{"formula": "trigonal CdHgS₂", "sg": "P3m1", "case": "(112̄0) slab, film thickness 8.3 Å", "xc": "GGA-PBEsol", "mean distance to the closest neighbouring atom [angstrom]": 2.465, "extent of the slab's atomic coordinates along the surface normal [angstrom]": 6.620, "minimum nearest-neighbour distance [angstrom]": 2.402}
{"formula": "K3TaSeTe3", "sg": "R3m", "case": "neutral Te-on-Ta antisite, 32-atom cell, from the pure elements", "xc": "MACE-MPA-0 (machine-learned potential)", "defect formation enthalpy ΔHf [eV]": 2.02}